DFT results

When a nanosheet of GeBi2Te4 (ε_biax = +3% in plane) is calculated with PBEsol, the E_vac − E_CBM is 4.65 eV. When a nanosheet of In2SeS is calculated with LDA (remark: doubtful), the E_vac − E_CBM is 4.53 eV. When a nanosheet of BiSb3Te6 is calculated with r²SCAN+rVV10, the E_vac − E_CBM is 4.20 eV. We ran PBE on a nanosheet of TiSnS4 and found that its E_vac − E_CBM is 6.33 eV.